Simulation summary

formula; symmetry; system; theory; remark; result
F-doped Σ7 (213̄0)[0001] symmetric tilt grain boundary of hcp Ru; -; 1 solute atom per 0.61 nm²; r2SCAN; this method missed its lab check; segregation energy from a substitutional site in bulk Ru (negative if bound) (most stable site) -2.15 eV
amorphous InGaZnO_x (In/Ga/Zn molar ratio 4/1/1); -; O atom (neighbours Zn at 1.92 Å (which has 4 O), In at 2.16 Å (6 O), In at 2.17 Å (6 O), In at 2.24 Å (5 O)), no defects, quench #4, broadening = 1 eV, energy calibrated to expt. ZnO peak; r2SCAN with a full core hole; "not checked against measurements; a learned potential made the glass"; "peak cross-section of the O K-edge absorption (1st of 3 peaks) 1.01 Mb; peak cross-section of the O K-edge absorption (2nd of 3 peaks) 0.90 Mb; peak cross-section of the O K-edge absorption (3rd of 3 peaks) 0.89 Mb"
an extra Na atom in amorphous SiOₓ with x = 1.5; -; charge +1, mean over cells; r2SCAN; the glass is a bond-switching model; "net spin moment (at the start of migration) 0 μB; distance from Na to its nearest atom (at the start of migration) 2.46 Å; strain energy of the glass (at the start of migration) 0.38 eV"
Si(001) channel with Al-doped HfO₂/SiO₂ as gate dielectric; -; "O atom (bonded to 3 Hf at 2.00 to 2.08 Å; 1.0 Å into the amorphous HfO2 from the SiO2/HfO2 interface nearest the channel's lower face) in a stack"; r2SCAN ΔSCF on HSE06 geometries; "atoms' shifts narrowly missed their lab check; one small model of the interface; includes this model's interface dipole"; core-level O 1s binding-energy shift (relative to the mean line inside the amorphous SiO2 on the channel's upper face) -1.10 eV
gaseous ZrF4(OMe2); -; name: (dimethyl ether)tetrafluorozirconium; ωB97X-D3(BJ); -; largest F-Zr-O angle 180 degrees
a-Al₂O₃ with an OH site density of 7.2 sites/nm²; -; reaction O-H* + SiMe2(tBu)(NMe2) → O-SiMe2(tBu)* + HNMe2 (SiMe2(tBu)(NMe2) = (tert-butyl)(dimethylamino)dimethylsilane), 1.11 nm² surface unit cell, gas-phase pressure of 10 Pa; transition-state theory on HSE06-D3(BJ)//r2SCAN+rVV10; "r2SCAN+rVV10 missed its lab check on sticking probabilities; one patch of a glass that a learned potential made; the saddle may be that of another motion; the slab has a lower form"; "log10 of the net rate per site in s⁻¹, ignoring competing reactions (150 °C) -7.8; log10 of the net rate per site in s⁻¹, ignoring competing reactions (250 °C) -7.1; log10 of the net rate per site in s⁻¹, ignoring competing reactions (350 °C) -6.6; log10 of the net rate per site in s⁻¹, ignoring competing reactions (450 °C) -6.2"
BH₃(a) → BH₂(a) + H(a) on the Ir(111) surface with a preadsorbed fluorine density of 7.8 atoms/nm²; -; A = 1.03 nm²; r2SCAN+rVV10//rev-vdW-DF2; "the same calculation in rev-vdW-DF2 missed its lab check on clean surfaces' barriers; any barrier to entering the layer is left out; no saddle was found on the path"; energy of the proposed path's top relative to the gas-phase reactant -3.04 eV
3-atom W cluster on bare β-Si₃N₄(0001); -; putative global minimum, unreacted with the surface; PBEsol; "the same calculation in r2SCAN+rVV10 missed its lab check; the surface is metastable, as it has a lower form"; "binding energy per atom against isolated adatoms (positive if bound) 0.19 eV; energy per atom relative to the bulk metal 1.53 eV; binding energy per atom against free atoms (positive if bound) 7.61 eV"
gaseous HfCl(NMe2)3⁻; -; doublet, anion of: chlorotris(dimethylamido)hafnium; ωB97X-D3(BJ); the ion is at best metastable; zero-point energy 6.634 eV
NiSi₂; Fm3̄m; interstitial tungsten atom; r2SCAN; "not checked against measurements; the real crystal may never be dilute in its defects"; "formation energy relative to that of W's most stable site (extreme Ni-rich limit, where a native defect costs no energy) 0.02 eV; formation energy relative to that of W's most stable site (extreme Si-rich limit, where a native defect costs no energy) 1.52 eV; formation energy relative to that of W's most stable site (chemical potentials midway between their two extremes) 0.77 eV"
Pt(MeCp)Me3 adsorbed on TiN(111), with a full layer of O in the places of the next N; -; adsorbed without dissociation, 1.08/nm²; r2SCAN+rVV10; "an idealized termination; a bond of the surface opens"; "shortest bond from adsorbate Pt to surface Ti 2.78 Å; shortest bond from adsorbate C to surface Ti 2.76 Å; largest change in Pt-C bond length on adsorption -0.037 Å; largest change in C-C bond length on adsorption 0.013 Å"
gas-phase formation of TiClF₃ and AlCl₂F from TiF₄ and AlCl₃ via ligand exchange; -; -; collision-limit rate theory on ωB97M-V//ωB97X-D3(BJ); "not checked against measurements; no saddle was found, and the real rate may be far lower"; "log10 of an upper bound on the reaction probability per collision (100 °C, high-pressure limit) -0.2; log10 of an upper bound on the reaction probability per collision (200 °C, high-pressure limit) -0.1; log10 of an upper bound on the reaction probability per collision (300 °C, high-pressure limit) -0.1; log10 of an upper bound on the reaction probability per collision (400 °C, high-pressure limit) -0.1"
an isolated pair of neutral Ge and Ir atoms; -; lowest electronic state found, spin-unrestricted; scalar-relativistic LDA; unlike r2SCAN's; net number of unpaired spins (0.35 Å apart) 1
otherwise H-covered Ge(110); -; band of the umbrella of GeH3 bonded to Ge (one mode per cell) at the reacting site before the step GeH3* → GeH* + H2(g) (at two bonded surface atoms (Ge-GeH3 and Ge-H)), 1.4 nm² cell; r2SCAN+rVV10; -; "harmonic wavenumber 771 cm-1; harmonic wavenumber with D in place of H 554 cm-1"
gas-phase reaction RuO4 + Si(OH)3(Si(OH)3) → RuO2(OSi(OH)3)2; -; "second reactant: a molecular model of an oxygen vacancy, which is an Si-Si bond; surface modeled: silica"; ωB97X-D3(BJ); -; "Si-Si distance (broken bond, in the product) 3.97 Å; Si-Si Mayer bond order (broken bond, in the product) 0.00; Si-O distance (shorter new bond in the product) 1.65 Å; Si-O Mayer bond order (shorter new bond in the product) 0.99; Si-O distance (longer new bond in the product) 1.66 Å; Si-O Mayer bond order (longer new bond in the product) 1.05"
monoclinic HfO2(010) between W(110) electrodes with 5.6 more O per nm²; -; "Al on Hf's site (3.0 Å into the monoclinic HfO2(010) from the electrode's outer plane; nearest its centre are Al at 0.0 Å, O at 1.9 Å and O at 1.9 Å) in a stack"; PBEsol on r2SCAN geometries; "atoms' shifts narrowly missed their lab check; one small model of the interface"; "initial-state Hf 4f binding-energy shift caused by the defect (one atom 3.3 Å from the defect's centre, the lower in value of 2 sorts there) -0.10 eV; initial-state Hf 4f binding-energy shift caused by the defect (one atom 3.3 Å from the defect's centre, the higher in value of 2 sorts there) 0.02 eV; initial-state W 4f binding-energy shift caused by the defect (one atom 3.3 Å from the defect's centre) 0.03 eV; initial-state W 4f binding-energy shift caused by the defect (one atom 3.4 Å from the defect's centre) 0.03 eV; initial-state W 4f binding-energy shift caused by the defect (one atom 3.5 Å from the defect's centre) -0.01 eV; initial-state O 1s binding-energy shift caused by the defect (one atom 3.5 Å from the defect's centre) -0.02 eV"
amorphous In-Ga-Zn oxide (In:Ga:Zn = 1:1:4); -; "O atom (bonded to 1 Ga and 3 Zn; 3.29 Å from the defect) at an O vacancy (charge 0; the missing O was bonded to 1 In, 1 Ga and 1 Zn; nearest metals Ga at 1.4 Å, In at 1.8 Å, Zn at 2.5 Å, In at 3.5 Å and In at 3.5 Å)"; r2SCAN; "not checked against measurements; a learned potential made the glass; with the core hole its sign may differ"; "initial-state O 1s binding-energy shift (relative to its element's mean in the defect-free film) 0.89 eV; initial-state O 1s binding-energy shift (relative to the same atom without the defect) 0.05 eV"
gas-phase ion-pair formation e⁻ + TaMeCl2 → TaMeCl⁺ + Cl⁻ + e⁻; -; -; B2GP-PLYP-D3(BJ)//ωB97X-D3(BJ); "not checked against measurements; a ground state's spin is unsure"; thermochemical threshold energy at 0 K 8.58 eV
the gas-phase ion-pair formation e⁻ + InH3(CO) → InH3⁻ + CO⁺ + e⁻; -; -; B2GP-PLYP-D3(BJ)//ωB97X-D3(BJ); not checked against measurements; thermochemical threshold energy at 0 K 13.80 eV
Ta(NMe2)5 adsorbed on Si(111), with one CH3 on each top Si atom; -; adsorbed without dissociation, 0.87/nm²; r2SCAN+rVV10 in VASP; not checked against measurements; adsorption energy (negative if bound) -0.64 eV
reaction SiI* + H* → HI* + Si* on Si-terminated tetragonal MoSi2(112) precovered with 7.3 Si per nm²; -; A = 1.24 nm²; harmonic transition-state theory on rev-vdW-DF2; "this method missed its lab check on clean surfaces' barriers; the surface itself rearranges; the layer rearranges into a lower form than its reference; an adsorbed state may be short-lived; the search may have missed a lower arrangement of the layer; only an estimate, as no saddle converged"; "log10 of the forward rate constant in s⁻¹ (200 °C, per site at unit coverages) -12.0; log10 of the forward rate constant in s⁻¹ (300 °C, per site at unit coverages) -7.8; log10 of the forward rate constant in s⁻¹ (400 °C, per site at unit coverages) -4.9"
bare Mo(110); -; "reaction [C4H9S]* + GaMe3 → Me* + [C4H9S]GaMe2 (GaMe3 = trimethylgallium) at a full inhibitor layer of butanethiol (bound by BuSH → C4H9S* + ½ H2; 5.9 per nm²), less one molecule per cell,, 1.54 nm² cell"; optB88-vdW//r2SCAN+rVV10; "not checked against measurements; from a constrained structure, not a true saddle; the top may be a constrained point on the way into the layer"; "transition-state energy (relative to the separated reactants) 1.05 eV; activation barrier (from the adsorbed state) 1.60 eV"
O vacancy holding two H in amorphous InGaZnO₄; -; site mean; HISS; "a learned potential made the glass; not checked against measurements; a larger cell would probably lower r2SCAN's barrier at some sites"; lowest single-hop barrier (charge 0, from two H on metals to H2) 1.49 eV
Al-terminated CsCl-type NiAl(100) with one adsorbed S atom per cell; -; 131 Å² surface cell; r2SCAN; not checked against measurements; "fraction of reflected electrons that keep their in-plane wavevector 0.81; fraction of electrons reflected into another band 0.03"